With DFT-r2SCAN, we obtain for Rb<sub>2</sub>Mo<sub>3</sub>O<sub>12</sub>Se (space group P31c) a volume of 16 Å³ per atom.